First-principles data

clean Si(001)-(2×1), reaction Si2H6(g) → Si2H5* + H* (dissociative adsorption) at facing atoms of two dimer rows (bare Si and bare Si), A = 2.36 nm² per surface cell
functional: rev-vdW-DF2//r2SCAN+rVV10
remark: not checked against measurements
E_ads before reaction (negative = bound): -0.61 eV

LaRhZn (Pnma), r2SCAN structure, axes b < a < c
functional: r2SCAN with spin–orbit coupling + Boltzmann transport with a constant mean free path
remark: not checked against measurements
orbital MR (B ⊥ I, Bλ = 100 T nm, three-axis average): 4.8 %
orbital MR (B ⊥ I, Bλ = 1000 T nm, three-axis average): 99 %
longitudinal Lorentz-force magnetoresistance Δρ/ρ0 (three-axis mean, B × mean free path = 100 T nm): 1.3 %
longitudinal Lorentz-force magnetoresistance Δρ/ρ0 (three-axis mean, B × mean free path = 1000 T nm): 19 %

Si32C16O48H32 model of organosilicate glass (SiCOH) in which one bridge in four is CH2, reaction Si-C + H2O → Si-OH + H-C of one molecule with one Si-C bond, reaction product from one 1.84 Å bond picked for low TS energy, with 2 O and 2 C on the attacked Si and 2 H and 2 Si on the leaving C, whose other bonds made 105°, 113° and 122° with the reacting bond
functional: r2SCAN+rVV10
remark: the glass is a bond-switching model
q_Bader(attacked Si): 3.14 e
partial charge (Bader) on the leaving C: -0.76 e
net atomic charge of the molecule's O from Bader analysis: -1.50 e
Bader charge q(H) of the transferred atom: 0.05 e

a-SiO2 with a surface OH coverage of 4.1 per nm², reaction O-H* + Mo(cht)(CO)3 → O-Mo(CO)3(cht·H)* (Mo(cht)(CO)3 = tricarbonyl(cycloheptatriene)molybdenum), supercell area 1.45 nm², p_gas = 10 Pa
functional: transition-state theory on optB88-vdW//r2SCAN+rVV10
remark: r2SCAN+rVV10 missed its lab check on sticking probabilities; a lower path may exist; one patch of a glass that a learned potential made; the product can fall back, so it assumes a further step that takes 1 s; the slab has a lower form
log10 of the net rate per site in s⁻¹ at 150 °C, ignoring competing reactions: 0.0
log10 of the net rate per site in s⁻¹ at 250 °C, ignoring competing reactions: -2.3
log10 of the net rate per site in s⁻¹ at 350 °C, ignoring competing reactions: -4.2
log10 of the net rate per site in s⁻¹ at 450 °C, ignoring competing reactions: -5.6

initially bare wurtzite ZnO(10-10) slab with 6.0 adsorbed HCl per nm², removal of one surface atom as ZnCl2(g), surface area of 1.34 nm² per cell
functional: HSE06//r2SCAN+rVV10
remark: not checked against measurements; an upper bound
energy of removal at the most favourable site found, using surface ligands where any are needed: 1.36 eV

a 4-atom Ni cluster on bare α-Al2O3(0001), lowest form found, unreacted with the surface
functional: GGA-PBEsol
remark: the same calculation in r2SCAN+rVV10 missed its lab check; the flat form isn't level
cluster binding energy per atom vs. separated adatoms on the surface (positive = bound): 1.57 eV
detachment energy of one atom to an isolated adatom: 2.36 eV
ΔE per atom relative to bulk metal: 1.91 eV
mean adsorption energy per atom relative to free atoms (positive = exothermic): 3.55 eV
ΔE of fission into supported clusters of size 2 and 2: 2.08 eV

gaseous SiCpH⁺, doublet, cation of: (cyclopentadienyl)hydridosilicon
functional: ωB97X-D3(BJ)
Hirshfeld charge on Si: 0.48 e
Cp ligand charge (Hirshfeld): 0.52 e
net Hirshfeld charge on the single-atom hydrogen ligand of the central silicon: 0.00 e
unpaired spin population on silicon from Hirshfeld analysis: 0.56
Hirshfeld spin on Cp: 0.25
net Hirshfeld spin population at the lone H ligand of the central Si: 0.20

AlMe3 adsorbed on 4H-SiC(000-1), with one H on each top C atom, associative (non-dissociative) adsorption at 1.02 nm⁻²
functional: ωB97M-V//r2SCAN+rVV10
remark: not checked against measurements; counts from the monomer, though the vapour can be largely dimers
E_ads (negative for stable adsorption): -0.54 eV

gas-phase dissociation SiH3CH2SiH2Me → CH3SiH2CH2SiH2 + H, parent molecule: 1,3-disilabutane
functional: r2SCAN-D4//ωB97X-D3(BJ)
remark: not checked against measurements
bond dissociation energy D_0: 3.69 eV

C15 LaRh2 (Fd-3m), r2SCAN structure
functional: r²SCAN
areal ballistic conductance for transport normal to the (001) plane: 0.436 ×10¹⁵ S/m²
areal ballistic conductance for transport normal to the (110) plane: 0.411 ×10¹⁵ S/m²
areal ballistic conductance for transport normal to the (111) plane: 0.408 ×10¹⁵ S/m²

wurtzite-type Al0.83Sc0.17N with lutetium substituted on 8.33% of the cation sites, 0 GPa, Al36Sc8Lu4N48 quasirandom supercell, single configuration, one polar domain
functional: r2SCAN+rVV10
remark: not checked against measurements
C11: 320 GPa
C12: 149 GPa
C13: 128 GPa
C33: 250 GPa
C44: 103 GPa

amorphous MoO3 with 4.1 OH/nm² (model of the native oxide on Mo), reaction O-H* + Ru(C6H6)(chd) → O-Ru(chd)(C6H6·H)* (Ru(C6H6)(chd) = (benzene)(1,3-cyclohexadiene)ruthenium), supercell area 1.46 nm², p_gas = 10 Pa
functional: transition-state theory on rev-vdW-DF2//r2SCAN+rVV10
remark: this method missed its lab check on sticking probabilities; a lower path may exist; from a constrained structure, not a true saddle; its electronic state is in doubt; one patch of a glass that a learned potential made; with estimated vibrations
log k (base 10, k in s⁻¹) for the surface reaction from the adsorbed state at 250 °C: -7.4

additional ruthenium atom in the amorphous Y2Si2O7 matrix, q = +2, mean over supercells
functional: r²SCAN
remark: not checked against measurements; a learned potential made the glass
migration energy barrier to a distance of 10 Å, referenced to the lowest site: 3.38 eV

gaseous SnH(NMe2), name: (dimethylamido)hydridotin
functional: ωB97M-V//ωB97X-D3(BJ)
energy change on structural relaxation of the cation after vertical ionization: -0.72 eV
change in anion energy upon geometry optimization from the neutral structure: -0.13 eV

clean Ru(0001) surface, HfCl4 adsorbed on a full inhibitor layer of bis(dimethylamino)dimethylsilane (bound by SiMe2(NMe2)2 → SiC6H17N2* + ½ H2; 1.9 per nm²), less one molecule per cell,, A = 1.57 nm² per cell
functional: transition-state theory on r2SCAN+rVV10
remark: not checked against measurements; with estimated vibrations
Ea(molecular desorption, 250 °C) in the Arrhenius rate law: 3.11 eV
log10 of the pre-exponential factor for molecular desorption in s⁻¹ at 250 °C: 17.6
base-10 logarithm of the rate constant for desorption of the intact molecule in s⁻¹ at 150 °C: -19.5
base-10 logarithm of the rate constant for desorption of the intact molecule in s⁻¹ at 250 °C: -12.4
base-10 logarithm of the rate constant for desorption of the intact molecule in s⁻¹ at 350 °C: -7.6

the reaction CC(O)O* → CO2* + C* on Ir(111)
functional: optB88-vdW//rev-vdW-DF2
remark: not checked against measurements
reaction energy with each species adsorbed separately: -0.26 eV